Calculations on a sheet of AuAlSe2 with rSCAN (remark: doubtful) yield an ionisation energy of 5.54 eV.
With PBE, we obtain for Mg7SeTe6 (R-3m, No. 166) an enthalpy of formation of -0.86 eV per atom.